## orthorhombic Hf₆Mn₃Ni₂Ir in Immm
PBEsol results
formation energy: -0.40 eV per atom